Task: estimate the PET-OMat-S (machine-learned potential) result for OsPd₈ (space group I4/mmm).
Answer: bulk modulus 174 GPa

Task: estimate the r²SCAN result for Fe2PdNi5 (space group Pmmm).
Answer: mean density of states in a window of roughly ±0.2 eV centred on E_F 0.626 states/eV per atom, spin polarisation near the Fermi level -52.17 % and largest local spin magnetic moment μ_spin 3.201 μB

Q: What does r²SCAN give for In6BAsP2Sb4 (space group Cm)?
A: The mean B-site bond distance (CN = 4) is 2.302 Å.

Q: What does EAM (force field) give for FeCo8 (space group I4/mmm) (+1% uniaxial strain along [110])?
A: The volume per atom is 11 A^3/atom.